{"formula": "YBaBSe₄", "sg": "P2₁/m", "case": "La atom occupying a Ba lattice site, 1 in 8", "xc": "AM05", "remark": "doubtful: it includes the strain energy of another functional's geometry", "substitution energy [eV]": 1.5}
{"formula": "PtHf₂Si₂", "sg": "P4/mbm", "case": "(100) surface, 6.3 Å film", "xc": "PBEsol", "electron affinity [eV]": 3.7}
{"formula": "La2Nb25C27", "sg": "Immm", "case": "close pair", "xc": "PBEsol", "remark": "doubtful", "interaction energy of the pair (negative for attraction) [eV]": -0.843}
{"formula": "MnScLi₂Se₄", "sg": "P2/m", "case": "neutral vacancy on the Se sublattice (next to 3 Li, 2 Mn and 1 Sc), 32-atom cell", "xc": "PBEsol", "density of states within about 0.4 eV of the Fermi level [states/eV per atom]": 0.188, "spin polarisation near the Fermi level [%]": 68.13, "net spin moment of the cell [μB]": 18, "largest spin moment on one atom [μB]": 4.150}